Calculated properties

| Formula | Symmetry | System | Functional | Remark | Result |
|---|---|---|---|---|---|
| a-Al₂O₃ (7.2 OH/nm²) | - | reaction O-[C3H9Si]* + MoCp2H2 → O-MoH(C5H5)2* + [C3H9Si]H (MoCp2H2 = bis(cyclopentadienyl)dihydridomolybdenum) at a full inhibitor layer of (dimethylamino)trimethylsilane (bound by SiMe3(NMe2) + H* → SiC3H9* + C2H7N; 2.7 per nm²), 1.11 nm² surface unit cell | ωB97M-V//r2SCAN+rVV10 | not checked against measurements; from a constrained structure, not a true saddle; one patch of a glass that a learned potential made; the slab has a lower form | TS energy relative to separated reactants 2.70 eV; activation energy Ea referenced to the adsorbed state 3.46 eV |
| wurtzite AlN with Ca on 16.7% of the cation sites and Si on 16.7% of the cation sites | - | (0001) film at -3% biaxial strain, one quasi-random Al32Ca8Si8N48 cell | DFT (LDA) | not checked against measurements | κ⊥ (static, perpendicular to c, fixed strain) 9.12; static dielectric constant parallel to c at constant strain, ε∥^S 10.87 |
| In₂S₃ analogue of monolayer α-In₂Se₃ | - | εxx = εyy = +2%, geometry optimized from a polar structure, bottom metal CN = 4, top metal CN = 6 | HSE06 on r2SCAN+rVV10 geometries | not checked against measurements | vertical electric polarisation P_2D (upwards taken as positive) -14.60 pC/m; ΔV (vacuum above minus vacuum below) -1.649 V |
| clean AlN(101̄0) slab | - | O atom (in C5H7O2; bonded to C, and to Al of the surface; O-C 1.37 Å, O-surface Al 1.75 Å) of reacted acetylacetone (enol) (split into C5H7O2 (on Al and N) and H (on N)), surface coverage 1.08 nm⁻² | r2SCAN ΔSCF on r2SCAN+rVV10 geometries | its lab check passed, but had no case like this; other products may be lower | O 1s binding energy (referenced to the vacuum level of the adsorbate-free surface, calibrated to one measured line) 535.92 eV |
| gas-phase reaction CH3CH2OH + SiF(OSiH3)3 → HF + Si(OSiH3)3(OCH2CH3) | - | second reactant: a molecular model of a fluoride; surface modeled: silica | transition-state theory with Eckart tunneling on r2SCAN-D4//ωB97X-D3(BJ) | not checked against measurements | log10 k at 100 °C (high-pressure limit, k in cm³ molecule⁻¹ s⁻¹) -26.7; log10 k at 200 °C (high-pressure limit, k in cm³ molecule⁻¹ s⁻¹) -24.4; log10 k at 300 °C (high-pressure limit, k in cm³ molecule⁻¹ s⁻¹) -23.0; log10 k at 400 °C (high-pressure limit, k in cm³ molecule⁻¹ s⁻¹) -21.9 |
| the reaction Si3H8* → SiH3SiHSiH3* + H* on Si-terminated CoSi2(111) precovered with 16.1 Si per nm² | - | 1.12 nm² cell | rev-vdW-DF2 | this method missed its lab check on clean surfaces' barriers | activation energy from the adsorbed reactant 0.52 eV; Ea of the reverse step, with the products adsorbed apart as the reference 1.50 eV; ETS − E(gas-phase reactant) 0.03 eV |
| gaseous Mg(NCO)2 | - | name: bis(isocyanato)magnesium | B2GP-PLYP-D3(BJ)//ωB97X-D3(BJ) | not checked against measurements | vertical ionisation energy (VIE) 10.59 eV; adiabatic IP 10.70 eV; vertical electron affinity (VEA) 0.53 eV; adiabatic electron affinity 1.28 eV; vertical detachment energy of the anion 2.14 eV |
| AsH₃ on CH₃-passivated amorphous SiO₂ with 4.1 Si-bound CH₃ groups per square nanometre | - | molecularly adsorbed at 0.69 per nm² | r2SCAN+rVV10 | one small patch, and a learned potential made the glass | slab deformation energy 0.00 eV; deformation energy of the adsorbate 0.00 eV; E_int between the deformed adsorbate and surface -0.30 eV; nonlocal correlation contribution to the adsorption energy (dispersion) -0.20 eV; change in zero-point energy upon adsorption 0.03 eV; highest harmonic vibrational frequency of the adsorbate 2220 cm⁻¹ |
| NH₂O⁻-mediated Si–N bond breaking in the Si(NH₂)₃-NH₂ cluster model of silicon nitride in water | - | extra explicit waters: 3, etchant: 1 M, mechanism: associative | ωB97M-V/SMD//B3LYP-D4 | this method missed its lab check; the change with temperature is unreliable; ωB97M-V's Si-N barriers are far below those from measured etch rates | Gibbs free energy barrier at 80 °C (largest rise from the reactants or any preceding minimum) 61.9 kJ/mol; common logarithm of the transition-state theory (TST) rate per bond per second in 1 molar etchant at 80 °C 3.7 |
| beta-Si₃N₄ | - | B atom occupying a Si lattice site neighboring a C atom occupying a Si lattice site (B_Si–C_Si), charge +1, spin 1, about Cs symmetry, nucleus: N with 1 B at 1.57 Å and 2 Si at 1.73 Å, 2.45 Å from the atom with the most spin, mean of 2 alike | DFT-HSE06 | - | isotropic part of the nitrogen-14 hyperfine tensor 6.05 MHz; b(¹⁴N) in A∥ = a + 2b 2.75 MHz; quadrupolar coupling constant CQ for nitrogen-14 -2.19 MHz; quadrupole asymmetry parameter 0.45; spin density integrated over the atom's Voronoi cell 0.095 electrons; PAW-sphere s spin population of the atom 0.005 electrons |
| a-HfO₂ (6.7 OH/nm²) | - | H2O adsorbed on a full inhibitor layer of methoxytrimethylsilane (bound by SiMe3(OMe) + H* → SiC3H9* + CH4O; 2.5 per nm²), 1.19 nm² supercell, gas pressure 10 Pa | transition-state theory on HSE06-D3(BJ)//r2SCAN+rVV10 | r2SCAN+rVV10 missed its lab check on layers' densities and losses; one patch of a glass that a learned potential made | base-10 logarithm of the equilibrium fractional coverage of the intact adsorbate at 250 °C, without reactions -4.3 |
| acac ligand transfer from adsorbed Rh(acac)2 to the Rh(111) surface leaving adsorbed Rh(acac) | - | acac: acetylacetonate | r2SCAN+rVV10//rev-vdW-DF2 | this method puts whole depositions too far uphill; the slab's lower magnetic state isn't used | reaction energy for separately adsorbed reactants and products 0.98 eV |
| gas-phase dissociative electron attachment e⁻ + iPrCp → C5H4 (SMILES [C]1C=CC=C1) + iPr⁻ | - | parent molecule: isopropylcyclopentadienyl radical | ωB97M-V//ωB97X-D3(BJ) | not checked against measurements | Eth (thermochemical, 0 K) 4.65 eV |
| gaseous MoCl2(CO)2⁺ | - | doublet, cation of: dicarbonyldichloromolybdenum | B2GP-PLYP-D3(BJ)//ωB97X-D3(BJ) | - | Eel(quartet) − Eel(doublet) 0.47 eV |
| gas-phase dissociative ionization e⁻ + Fe(CO)3(NMe3) → Fe(CO)2(NMe3)⁺ + CO + 2 e⁻ | - | - | B2GP-PLYP-D3(BJ)//ωB97X-D3(BJ) | not checked against measurements; spin-contaminated; a ground state's spin is unsure | Eth (thermochemical, 0 K) 7.27 eV |
| amorphous InGaZnO₄ cooled from the melt at 270 K/ps | - | O atom (bonded to 2 In and 2 Ga; 2.67 Å from the defect) at an O vacancy holding two H (charge +2; as one H on metal and a hydroxyl; the missing O was bonded to 2 In and 2 Ga; nearest metals Ga at 1.8 Å, In at 2.0 Å, Ga at 2.4 Å, In at 2.6 Å and In at 3.7 Å) | DFT-r2SCAN | such values missed their lab check; a learned potential made the glass | ¹⁷O quadrupole coupling C_Q (eQV_zz/h) 4.41 MHz; η (EFG) 0.42 |
| H-Si(111) surface with each top Si atom singly terminated | - | etch step (*Si)3Si(NH2) + HF(g) → (*Si)2SiF(NH2) + *SiH (HF breaking the Si-Si back bond), 1.15 nm² supercell | transition-state theory on HSE06-D3(BJ)//r2SCAN+rVV10 with a CCSD(T) cluster correction | r2SCAN+rVV10 missed its lab check on barriers | log₁₀ of the barrier-crossing rate (s⁻¹ per free site) from the gas phase at 25 °C and 1 Torr -27.5; log₁₀ of the barrier-crossing rate (s⁻¹ per free site) from the gas phase at 250 °C and 1 Torr -14.7; log₁₀ of the barrier-crossing rate (s⁻¹ per free site) from the gas phase at 600 °C and 1 Torr -7.7; log₁₀ of the surface reaction rate constant k (s⁻¹) from the adsorbed state at 25 °C -24.1; log₁₀ of the surface reaction rate constant k (s⁻¹) from the adsorbed state at 250 °C -8.5; log₁₀ of the surface reaction rate constant k (s⁻¹) from the adsorbed state at 600 °C -0.1 |
| isolated Cu adatom on Mo(110) with 25% Pb in the top layer | - | - | RPBE | not checked against measurements; the added element's arrangement is assumed | ΔE_hop, easy direction 0.622 eV |
| anatase TiO₂ | No. 141 | Mg atom occupying a Ti lattice site (Mg_Ti) | DFT-r2SCAN | this charge state isn't settled | distance between Mg and its nearest neighbor O in the +2 charge state 1.91 angstrom; displacement of Mg from the lattice site in charge state +2 0.16 angstrom; distance between Mg and its nearest neighbor O in the +1 charge state 1.88 angstrom; displacement of Mg from the lattice site in charge state +1 0.46 angstrom |
| gas-phase H₂O activation by RhCl(PF₃)₂ through oxidative addition to yield RhH(OH)Cl(PF₃)₂ | - | - | transition-state theory with Eckart tunneling on r2SCAN-D4//ωB97X-D3(BJ) | the same calculation in ωB97M-V missed its lab check on rates; may be far slower at low pressure | log10 k at 100 °C (high-pressure limit, k in cm³ molecule⁻¹ s⁻¹) -19.0; log10 k at 200 °C (high-pressure limit, k in cm³ molecule⁻¹ s⁻¹) -17.9; log10 k at 300 °C (high-pressure limit, k in cm³ molecule⁻¹ s⁻¹) -17.1; log10 k at 400 °C (high-pressure limit, k in cm³ molecule⁻¹ s⁻¹) -16.5 |
| otherwise H-covered Si(001)-2×1, with one P atom just under the site | - | reaction Cl* + H* → HCl(g) (recombinative desorption) at neighbouring atoms of two dimers in one row (Si-Cl and Si-H), 2.36 nm² cell | HSE06-D3(BJ)//r2SCAN+rVV10 | not checked against measurements; its electronic state is in doubt | ΔE_rxn (separated products) 2.13 eV; reaction energy ΔE before by-product desorption, products adsorbed 1.95 eV |
| a-InGaZnO (In:Ga:Zn = 1:3:2) | - | In atom (neighbours O at 2.05, 2.06, 2.08 and 2.11 Å; nearest metal Zn at 3.10 Å; 3.49 Å from the defect) at interstitial H (charge +1; as a hydroxyl; nearest metals Zn at 2.5 Å, In at 2.7 Å, Zn at 2.8 Å, Ga at 3.0 Å and Zn at 3.0 Å) | HSE06 ΔSCF on r2SCAN geometries | not checked against measurements; a learned potential made the glass; without the cell's charged background, about 0.2 eV higher per unit of positive charge | ΔBE(In 3d) relative to the In mean in the defect-free film 0.04 eV |
| gas-phase reaction MoO2Br2 + cyclo[OSiH2OSiH2] → MoO2(OSiH2OSiH2Br)Br | - | second reactant: a molecular model of a siloxane ring of two Si; surface modeled: silica | CCSD(T)//ωB97X-D3(BJ) | not checked against measurements; its basis overbinds saddles with such heavy atoms, so the barrier is probably too low | activation enthalpy ΔH‡ at 298 K for the singlet pathway from isolated reactants -7.5 kJ/mol |
| Mo₃Si | No. 223 | neutral vacancy on the Mo sublattice (V_Mo), referenced to elemental Mo | PBEsol on rescaled r2SCAN geometries | not checked against measurements | E_form 2.4 eV |